hexagonal tungstia (11$\bar{2}$0) [P6/mmm, no. 191], 4.9 Å film | BLYP | vacuum work function 5.70 eV [experimental value: WO3 (phase not stated): work function 6.7 eV (approximate, oxide layer formed on WSe2)]
rock-salt yttrium monobismuthide (110), 8.8 Å film | vdW-DF-cx | vacuum work function 3.62 eV
Pd2InSb [Pmn21], (100) surface, 3.9 Å film | DFT-PBEsol | vacuum work function 4.33 eV
titanium monosulphide (TiS), thin (11$\bar{2}$0)-oriented layer, about 8 Å thick, with Se for the outermost S | DFT (LDA) (remark: doubtful) | vacuum work function 4.00 eV
hexagonal indium metal (In) [P6$_3$/mmc, no. 194], (0001) face, 13.6 Å film | DFT (LDA) | vacuum work function 4.15 eV [experimental value: In (phase not stated): work function 4.12 eV (polycrystal or average over low-index faces)]
CuAl4 [Immm], (110) surface, 9.0 Å film | DFT-PBEsol | vacuum work function 3.99 eV
orthorhombic W$_3$MoSi$_8$ (010) [Cmmm, no. 65], 7.9 Å film | vdW-DF-cx | vacuum work function 4.45 eV
trigonal CSi$_2$ (11$\bar{2}$0) [P3m1, no. 156], 8.0 Å film | DFT-PBEsol | vacuum work function 4.65 eV
Ta5NbC6 [C2/m], (010) surface, 4.8 Å film | DFT-PBE | vacuum work function 4.19 eV
MnP-type palladium monosilicide (010), 3.4 Å film | DFT-PBE | vacuum work function 4.51 eV
orthorhombic FeNiB (010) [Ima2, no. 46], 7.5 Å film | DFT-PBEsol | vacuum work function 4.05 eV
scandium sesquitelluride (Sc$_2$Te$_3$), arsenic replacing tellurium (6-fold site) in a sheet, 8.33% As | revTPSS | vacuum work function 5.60 eV
PdNi [C2/m], (100) surface, 12.8 Å film | DFT (LDA) | vacuum work function 5.34 eV
orthorhombic Sc$_2$Pt$_3$Si$_2$ (010) [Pbam, no. 55], 13.0 Å film | r2SCAN+rVV10 | vacuum work function 3.73 eV
rhombohedral Si$_2$CGe (11$\bar{2}$0) [R3m, no. 160], 7.1 Å film | PBE+D3 | vacuum work function 4.67 eV
tetragonal LaCuCoGe$_2$ (100) [I$\bar{4}$m2, no. 119], 8.3 Å film | DFT-PBEsol | vacuum work function 3.71 eV
HfNiGeSi [Pmn21], (100) surface, 7.8 Å film | DFT-PBEsol | vacuum work function 4.24 eV
Sc2Ge2S5, N substituting for S (next to 6 Ge) in a sheet, 5% N | WC | vacuum work function 6.62 eV
tetragonal MnNiZn$_2$ (110) [P4/mmm, no. 123], 7.4 Å film | DFT-PBE | vacuum work function 4.40 eV
Al3In [I4/mmm], (100) surface, 6.3 Å film | DFT-PBE | vacuum work function 4.34 eV
RuRhAl$_2$, thin (110)-oriented layer, about 10 Å thick | PW91 | vacuum work function 4.76 eV
cubic NiCu (110) [Pm$\bar{3}$m, no. 221], 10.0 Å film | DFT-PBE | vacuum work function 4.93 eV
TaAsBr, ultrathin sheet | DFT-PBEsol (remark: doubtful) | vacuum work function 3.94 eV
orthorhombic MnFeNi$_2$ (110) [Pmmm, no. 47], 4.0 Å film | DFT-PBEsol (remark: not the ground state) | vacuum work function 4.70 eV